1. α-quartz GeO2, oxygen-site fluorine: HSE06 (+/−) charge transition level above the VBM 4.16 eV, (+/−) charge transition level below the CBM 1.43 eV
2. Os2Si3 [Pbcn], silicon-site arsenic, 8d: 0.13, 0.4, 0.4: HSE06 (+/0) charge transition level above the VBM 1.42 eV, (+/0) charge transition level below the CBM 0.00 eV
3. Mg2SnGeN4 [Pmn21], Li on Mg's site: DD-RSH-CAM (remark: further charges may be stable) (+/0) charge transition level above the VBM 0.22 eV, (+/0) charge transition level below the CBM 3.07 eV, (0/−) charge transition level above the VBM 1.47 eV, (0/−) charge transition level below the CBM 1.82 eV
4. zincblende BeS, sulfur-site nitrogen: r²SCAN with HSE06 band edges (remark: further charges may be stable) (0/−) charge transition level above the VBM 0.61 eV, (0/−) charge transition level below the CBM 3.48 eV
5. α-HgS, mercury-site lithium: DD-RSH-CAM (0/−) charge transition level above the VBM 1.23 eV, (0/−) charge transition level below the CBM 1.13 eV
6. CuZnGaSe3 [Cm], zinc-site lithium: r²SCAN with HSE06 band edges (0/−) charge transition level above the VBM 0.04 eV, (0/−) charge transition level below the CBM 1.15 eV
7. AuOF [R-3], interstitial H: DD-RSH-CAM (remark: further charges may be stable) (+/0) charge transition level above the VBM 2.72 eV, (+/0) charge transition level below the CBM 2.49 eV
8. alpha-Al2O3 [R-3c], Cl on O's site next to Cl on O's site: r2SCAN (2+/0) charge transition level above the VBM 6.34 eV